Computed values

HSE gives the (Ge_Zr–C_O) defect complex in baddeleyite (ZrO2) (charge +1, spin 1/2, on the O site with 4 Zr at a mean 2.21 Å, about C1 symmetry, nucleus: O with 3 Zr at 2.09 to 2.22 Å, 2.83 Å from the atom with the most spin) (remark: this charge is never the stable one) an isotropic ¹⁷O hyperfine coupling a of -5.25 MHz, an axial ¹⁷O hyperfine coupling b (A∥ = a + 2b) of -1.39 MHz, a quadrupole coupling eQVzz/h of ¹⁷O of 0.87 MHz, a field-gradient asymmetry η of 0.50, a net spin on the atom (in its Voronoi cell) of 0.009 electrons and a net s spin on the atom (in its PAW sphere) of 0.001 electrons.